DFT results

reduced-density amorphous InGaZnO₄ (ρ = 5.24 g cm⁻³), O atom (bonded to 2 In and 1 Ga; 3.70 Å from the defect) at interstitial H (charge -1; as a hydroxyl; nearest metals Zn at 2.3 Å, Zn at 2.6 Å, In at 2.9 Å, In at 3.0 Å and In at 3.3 Å); LAK on r²SCAN geometries (remark: such values missed their lab check; a learned potential made the glass; metals trap two of the electrons, and in HSE06 such forms are almost never as stable as charge +1); ¹⁷O C_Q: 4.16 MHz
a-In–Ga–Zn–O with cation ratio In:Ga:Zn = 2:2:1, O atom (bonded to 2 In and 1 Ga at 1.81 to 2.20 Å), quenched structure 8, no defects; LAK on r²SCAN geometries (remark: such values missed their lab check; a learned potential made the glass); ¹⁷O C_Q: 6.05 MHz
D019 Al3Y(0001) with 8.0 O atoms per nm², deposited at random and annealed, arithmetic mean, n = 2 samples, simulation cell 137 Å² in area; r2SCAN meta-GGA; d_Al-O (mean, added atom–substrate bonds): 1.81 angstrom; d_Y-O (mean, added atom–substrate bonds): 2.27 angstrom
near-interfacial V_O defect with one S atom added, a-SiO₂ on a-InGaZnO₄, model #2, within non-crystalline InGaZnO₄, 1.2 Å from interface no. 1; r2SCAN meta-GGA (remark: one site in one model; the defect moves or rebonds away from this site; a nearby site is lower; a lower structure may be missing; includes a wider rearrangement of the stack; not checked against measurements); binding energy of S relative to a free S atom (positive if bound), Fermi level at midgap of amorphous InGaZnO₄: 3.59 eV; sulfur binding energy (positive when bound, relative to the free atom) for EF at the bottom of the conduction band of amorphous InGaZnO₄: 5.10 eV
the gas-phase dissociation HfCpF⁻ → HfF + Cp⁻; ωB97M-V//ωB97X-D3(BJ) (remark: not checked against measurements); D(0 K): 3.01 eV
C₆H₆* → c-[CCHCHCHCHCH]* + H* step on the Ni(111) slab; optB88-vdW//rev-vdW-DF2 (remark: not checked against measurements); ΔE_rxn (species adsorbed separately): 0.80 eV
amorphous SiO₂ surface bearing 4.1 OH groups per nm², reaction O-H* + HfCp(OMe)3 → O-Hf(C5H5)(OMe)2* + MeOH (HfCp(OMe)3 = (cyclopentadienyl)trimethoxohafnium), 1.45 nm² supercell, gas pressure 10 Pa; transition-state theory on rev-vdW-DF2//r²SCAN+rVV10 (remark: this method missed its lab check on sticking probabilities; one patch of a glass that a learned potential made; the slab has a lower form); Arrhenius activation energy for reaction from the adsorbed state (250 °C): 0.27 eV; log10 k_fwd (k_fwd in s⁻¹, adsorbed reactant) at 250 °C: 9.9; log10(k_rev/s⁻¹) at 250 °C: 7.4; log10 of the reactive uptake coefficient at 250 °C: -0.3
SiO(ads) → O(ads) + Si(ads) on Mo(110) with 10.7 O atoms per nm² preadsorbed, in-plane cell area 1.12 nm²; harmonic transition-state theory on optB88-vdW//rev-vdW-DF2 (remark: the same calculation in rev-vdW-DF2 missed its lab check on clean surfaces' barriers; the layer has a lower arrangement that the search missed; the saddle has no imaginary mode on a rigid slab; the layer rearranges into a higher form than its reference, and a lower one may exist); log10 of the forward rate constant in s⁻¹ at 200 °C: 4.6; log10 of the forward rate constant in s⁻¹ at 300 °C: 6.0; log10 of the forward rate constant in s⁻¹ at 400 °C: 7.0; log₁₀(k_−1/s⁻¹), reverse step, per site with θ = 1 for each reacting adsorbate, T = 300 °C: 4.2